compound & space group & system & functional & result \\
\hline
VMo4 & R-3m & - & DFT (PBEsol) & ρλ perpendicular to the c-axis 7.313 10⁻¹⁶ Ω m²; bulk resistivity × MFP, c direction 6.918 10⁻¹⁶ Ω m²; Poisson's ratio ν$_H$ in the Hill approximation 0.302; polycrystalline P-wave velocity 6.630 km s⁻¹; transverse sound velocity v$_t$ of the polycrystalline aggregate 3.530 km s⁻¹; θ$_D$ from the mean sound velocity 477.9 K \\
Pt & Fm-3m & +0.75% biaxial strain in the (111) plane & DFT (PBEsol) & ρλ perpendicular to the c-axis 3.616 10⁻¹⁶ Ω m²; bulk resistivity × MFP, c direction 3.277 10⁻¹⁶ Ω m²; strain energy per atom 1.681 meV/atom; avg. in-plane stress (+ = tension) 2.457 GPa \\
Ir3Cu & P4/mmm & - & r2SCAN meta-GGA & ρλ perpendicular to the c-axis 6.021 10⁻¹⁶ Ω m²; bulk resistivity × MFP, c direction 7.914 10⁻¹⁶ Ω m² \\
TaNiSi & F-43m & +2% biaxial strain in the (001) plane & r2SCAN meta-GGA & ρλ perpendicular to the c-axis 9.674 10⁻¹⁶ Ω m²; bulk resistivity × MFP, c direction 9.622 10⁻¹⁶ Ω m²; strain energy per atom 10.61 meV/atom; avg. in-plane stress (+ = tension) 5.645 GPa \\
RuCu2 & P-3m1 & - & DFT (PBEsol) & ρλ perpendicular to the c-axis 5.330 10⁻¹⁶ Ω m²; bulk resistivity × MFP, c direction 8.255 10⁻¹⁶ Ω m² \\
Mo$_2$RuAl & P4mm, No. 99 & - & DFT (PBEsol) & ρλ perpendicular to the c-axis 9.693 10⁻¹⁶ Ω m²; bulk resistivity × MFP, c direction 14.12 10⁻¹⁶ Ω m² \\
HfMo$_2$C$_3$ & P$\bar{3}$m1, No. 164 & - & DFT (PBEsol) & ρλ perpendicular to the c-axis 8.798 10⁻¹⁶ Ω m²; bulk resistivity × MFP, c direction 10.98 10⁻¹⁶ Ω m²; Poisson's ratio ν$_H$ in the Hill approximation 0.299; polycrystalline P-wave velocity 7.046 km s⁻¹; transverse sound velocity v$_t$ of the polycrystalline aggregate 3.773 km s⁻¹; θ$_D$ from the mean sound velocity 568.5 K \\
Hf$_2$ZrInC & P4/mmm, No. 123 & - & DFT (PBEsol) & ρλ perpendicular to the c-axis 18.90 10⁻¹⁶ Ω m²; bulk resistivity × MFP, c direction 16.83 10⁻¹⁶ Ω m²; Poisson's ratio ν$_H$ in the Hill approximation 0.268; polycrystalline P-wave velocity 4.969 km s⁻¹; transverse sound velocity v$_t$ of the polycrystalline aggregate 2.796 km s⁻¹; θ$_D$ from the mean sound velocity 352.9 K \\